La6PdAl2 in P-62m was studied in r²SCAN, where its magnitude of e²qQ/h at the Al site equals 10.2 MHz and its highest Al NQR frequency equals 3.06 MHz.
Within r²SCAN with HSE06 band edges, a fluorine-for-oxygen substitution in Ba2CaPd3O6 in Fmmm, No. 69 (Wyckoff 32p (0.19, 0.12, 0.4), in the growth environment where the defect forms most readily) (remark: further charges may be stable) is found to have a defect formation energy at the valence band maximum (q = +1) of 0.57 eV.
Ba2Sr6RhPt in Fm-3m, No. 225 was studied in r²SCAN, where its main component Vzz of the EFG tensor at Ba equals 0.00 ×10²¹ V/m², its main component Vzz of the EFG tensor at Sr equals -8.51 ×10²¹ V/m², its η of the EFG at Sr equals 0.00, its magnitude of e²qQ/h at the Sr site equals 62.8 MHz, its highest Sr NQR frequency equals 10.5 MHz and its main component Vzz of the EFG tensor at Rh equals 0.00 ×10²¹ V/m².
Within HSE06 + SOC, electrons in ZnPdPt2O6 in Cmmm is found to have a 900 K Seebeck coefficient when doped to 1e+18 carriers per cubic centimeter of -805 μV K⁻¹, a 900 K Seebeck coefficient when doped to 1e+19 carriers per cubic centimeter of -607 μV K⁻¹, a 900 K Seebeck coefficient when doped to 1e+20 carriers per cubic centimeter of -409 μV K⁻¹ and a 900 K Seebeck coefficient when doped to 1e+21 carriers per cubic centimeter of -217 μV K⁻¹.
Ca2IrZn3Ge4 in P-4m2 was studied in r²SCAN, where its main component Vzz of the EFG tensor at Ir equals -10.0 ×10²¹ V/m² and its η of the EFG at Ir equals 0.00.
CoAuGe2 in R-3m, No. 166 was studied in r²SCAN + SOC, where its local orbital moment on Co for spin quantisation along the a axis equals 0.022 μB.
Within r²SCAN+rVV10 with HSE06 band edges, a vertical PtSe2/BiClTe heterostructure of monolayers (remark: this method failed a lab check: barrier for holes) is found to have a band offset VBM(bottom layer) − VBM(top layer) of -0.074 eV.
Rh2MnGa in P4/mmm was studied in r²SCAN + SOC, where its Rh orbital moment for magnetization along the c axis equals -0.002 μB, its Mn orbital moment for magnetization along the c axis equals 0.021 μB, its μ_orb of Rh (spins ∥ b) equals 0.002 μB and its μ_orb of Mn (spins ∥ b) equals 0.019 μB.